With DFT (r2SCAN), we obtain for Ag5Ge (Amm2) an electronic density of states near the Fermi level (within about 0.4 eV) of 0.320 states/eV per atom and a max. Γ phonon freq. (computed cell) of 163.2 cm⁻¹.